Calculated properties

r²SCAN predicts that vacancy-mediated hafnium diffusion in RuTi in Pm-3m, cubic (Hf substituting for Ru together with an Ru vacancy as the initial state, whose lowest-energy solute-vacancy complex places Hf on an Ti site) (remark: not checked against measurements; a structure wasn't relaxed in its final electronic state; may not be converged with the cell's size; the host rearranges differently round the pair and the lone vacancy) has a solute–vacancy binding enthalpy at 0 K (positive when the pair is bound) of 1.08 eV.